DFT results

NdOBr in P4/nmm by rev-vdW-DF2 => total magnetic moment per atom 1.00 μB per atom
Na3SmBr6 in R-3, (11-20) surface, 3.7 Å film by DFT-r2SCAN => total magnetic moment per atom 0.50 μB per atom
Cl6 K1 Li1 Mn1 (112̄0) surface in P312, 6.2 Å film by r2SCAN+rVV10 => total magnetic moment per atom 0.33 μB per atom
Co2 Ni8 Zn1 (001) surface in C2/m, 10.6 Å film by DFT-PBEsol => total magnetic moment per atom 0.74 μB per atom
Co3 Fe2, (0001)-cut slab, about 10 Å thick ({111} on the underlying cubic axes), with Ru for the outermost Fe by PBEsol+SOC => total magnetic moment per atom 0.74 μB per atom
Ni1 Rh5, (110)-cut slab, about 8 Å thick ({100} on the underlying cubic axes), with Co for the outermost Ni by HISS => total magnetic moment per atom 1.52 μB per atom
Fe1 La2 Mg1 S5 Se1 in P1 by DFT-HSE06 => total magnetic moment per atom 0.20 μB per atom
Co1 Fe1 Si1 (010) surface in Pnma, 5.6 Å film by DFT-r2SCAN => total magnetic moment per atom 1.21 μB per atom
Co5 Ga6 Ni1 (010) surface in Cmmm, 18.1 Å film by WC => total magnetic moment per atom 0.02 μB per atom
CrPt3 in P63/mmc, (0001) surface, 4.5 Å film by DFT-r2SCAN => total magnetic moment per atom 0.91 μB per atom
BaCuCrTe3 in P21/m by MS1 => total magnetic moment per atom 0.50 μB per atom
F6 Na1 Rh1 (001) surface in Fm3̄m, 8.3 Å film by DFT-PBEsol => total magnetic moment per atom 0.25 μB per atom